Formula; Symmetry; Method; abs. cross section per particle volume (small sphere in water, 400–700 nm) [μm²/μm³]; abs. cross section per particle volume (small sphere in water, 700–1350 nm) [μm²/μm³]
InRh₅Zr₂; No. 55; r2SCAN; 7.9; 4.0